According to LAK on r2SCAN geometries, an O atom (of a hydroxyl; neighbours In at 2.14 Å (which has 6 O), In at 2.17 Å (5 O); H at 0.967 Å; 0.97 Å from the defect) at interstitial H (charge +1; as a hydroxyl; nearest metals In at 2.6 Å, In at 2.7 Å, Ga at 3.0 Å, Ga at 3.1 Å and Zn at 3.1 Å) in underdense amorphous InGaZnO4 of density 5.24 g/cm³ (remark: such values missed their lab check; a learned potential made the glass) has a nuclear quadrupole coupling constant C_Q of ¹⁷O of -7.34 MHz and a quadrupole asymmetry parameter η of 0.15.